Calculated properties

Within r2SCAN, Sb on Al's site at the Sb core of the 90° Shockley partial in AlSb [F-43m] (Burgers vector 1/6⟨112⟩, line along ⟨110⟩, glide plane (111), core structure: glide set, with the double-period reconstruction, one defect per 17.5 Å of line) is found to have a nearest-neighbor distance of Sb in bulk, q = +1 of 2.91 Å, a Lowdin charge of Sb, bulk defect in charge state +1 of 0.20 e and a Hirshfeld magnetic moment of Sb in the bulk in charge state +1 of 0.05 μB.